Calculated properties

- (101) LiZnAlS3 surface (P2_1): DFT (r2SCAN) IP 6.4 eV
- PtMoO4 (I-4): r2SCANh calculated band gap Eg 2.5 eV
- Ga24NbB7N32 (P1): hybrid DFT (HSE06) formation energy from the elements -0.5 eV atom⁻¹
- BaBiO2(NO3) (Cm), substitutional Si impurity at the N site (Si_N): the study of a defect (r2SCAN, against HSE06's band edges, with one trapped carrier's self-interaction removed) defect formation energy for a midgap Fermi level, minimized over the allowed atomic chemical potentials 1.82 eV
- (-111) Mg4NbV4P15O48 surface (P1): r2SCAN+U γ_surf 0.8 J/m^2
- Ta2WO8 (Cmcm): r2SCAN+rVV10 crystallographic density Dx 7.36 g/cc, formation energy ΔEcp relative to the most competing phases 79 meV/atom, atomisation energy per atom 7.11 eV atom⁻¹
- HgHfO3 (Pnma): DFT-PBEsol G 62 GPa, Young's modulus (Y) 166 GPa
- Li3Ir3In2 (P-4m2): r2SCAN+rVV10 total magnetic moment per atom 0.0 Bohr magnetons per atom
- (010) ordered Hf0.5Zr0.5O2 surface (P2_1/c): r2SCAN+rVV10 γ_surf 1.6 J/m^2
- (20-21) eta-MgZn2 surface: DFT (r2SCAN) γ_surf 1.0 J/m^2
- Mg13Cu15Be5 (P3m1): DFT (r2SCAN) crystallographic density Dx 4.69 g/cc, formation energy ΔEcp relative to the most competing phases 27 meV/atom, atomisation energy per atom 3.12 eV atom⁻¹, D(EF) 0.30 per eV per atom
- K3BiO (P1): DFT (r2SCAN) total magnetic moment per atom 0.0 Bohr magnetons per atom